Computed values

According to GGA-PBEsol, tetragonal GeHfRu<sub>2</sub> (No. 123) (in the unit cell of TiRu<sub>2</sub>Ge) has a calculated band-gap energy of 0.00 eV.
At the DD-RSH-CAM level, tetragonal CuGeInS<sub>4</sub> (No. 82) (biaxial ε<sub>∥</sub> = +3%, (100) plane) shows a calculated band-gap energy of 2.74 eV.
At the GW (G₀W₀@r2SCAN) level, orthorhombic BrH<sub>4</sub>ILi<sub>2</sub>O<sub>2</sub> (No. 25) (+1% strain applied along the [001] axis) shows a calculated band-gap energy of 6.46 eV.
According to r2SCAN+SOC, rhombohedral Li2TlAsBr6 (R-3, No. 148) has a calculated band-gap energy of 2.40 eV.
At the GGA-PBEsol level, hexagonal CuHfSn (No. 186) (in the unit cell of CuTiSn) shows a calculated band-gap energy of 0.00 eV.
At the r²SCAN level, rhombohedral Ga<sub>4</sub>InSb<sub>5</sub> (No. 160) (biaxial ε<sub>∥</sub> = +2.4%, (0001) plane) (remark: doubtful: the gap is so narrow that the bands may be crossed or inverted) shows a calculated band-gap energy of 0.07 eV.
According to GW (G₀W₀@PBEsol), trigonal GaInO<sub>6</sub>Sc<sub>2</sub> (No. 164) (3 GPa) has a calculated band-gap energy of 3.69 eV.
According to HSE, orthorhombic InNi<sub>5</sub> (No. 65) (remark: doubtful: it relaxed to a cell whose proportions differ from the given one's by over 8%) has a calculated band-gap energy of 0.00 eV.
According to DFT-LDA, HfTaAsP (P-6m2) has a calculated band-gap energy of 0.00 eV.
According to HSE, rhombohedral N<sub>4</sub>Zr<sub>3</sub> (No. 166) has a calculated band-gap energy of 1.91 eV. Experiment gives N4Zr3 (cubic (c-N4Zr3), I-43d) a band gap of 1.6 eV.
According to GGA-PBEsol, tetragonal Al<sub>4</sub>InSb<sub>5</sub> (No. 119) (biaxial ε<sub>∥</sub> = -1.6%, (001) plane) has a calculated band-gap energy of 0.95 eV.
At the PBEsol+D3 level, cubic GeN<sub>8</sub>Si<sub>5</sub> (No. 216) (+1.6% strain applied along the [111] axis) shows a calculated band-gap energy of 3.22 eV.